Q: What does PBEsol give for Y2In2AlN5 (R-3m) (+1.5% shear strain between [0001] and [11-20]) (remark: without LO-TO splitting)?
A: The top zone-centre optical mode is 623 cm⁻¹.

Task: estimate the HSE06 result for Ga3In2NAs4 (R3m, no. 160).
Answer: mean atomic volume 22.3 Å^3/atom

Q: What does r2SCAN give for AlZrSr2O6 (Fm-3m, no. 225)?
A: The mean atomic volume is 12.5 Å^3/atom.

Q: What does HSE06 give for Al3GaAs2Sb2 (C2)?
A: The calculated VBM–CBM gap is 1.74 eV.